Q: What does HISS give for oxygen vacancy in amorphous indium–gallium oxide (In:Ga atomic ratio 3:1) (28 potential electron traps sampled, Fermi level at the conduction band bottom) (remark: a learned potential made the glass; not checked against measurements)?
A: The share of sites most stable in charge state 0 is 29 %.

Task: estimate the DD-PBE0 result for vacant O site in amorphous In–Hf–Zn oxide (In:Hf:Zn = 3:1:2) (23 potential electron traps sampled, Fermi level at the conduction band bottom) (remark: a learned potential made the glass; not checked against measurements).
Answer: share of sites most stable in charge state 0 61 % and share of sites most stable in charge state +2 39 %